Calculated properties

HSE06 on r2SCAN geometries predicts that scandium-doped GaAs (F-43m) with a dopant concentration of 6.9×10²⁰ atoms/cm³ (3.12% of the gallium replaced) (periodic neutral impurities, r2SCAN lattice of the undoped host, spin-orbit coupling neglected) (remark: not checked against measurements) has a doped-to-undoped conduction band velocity ratio at the filling level for one electron per dopant, corrected for supercell band folding of 0.89, a spectral weight retained by the unfolded CB at the energy that one electron per dopant would fill it to of 86 %, a fraction of conduction-band weight on scandium at the level one electron per dopant would fill to of 5.2 % and a projection of the pristine host conduction band onto the atom the dopant replaces, at the Fermi energy assuming one electron per dopant of 1.9 %.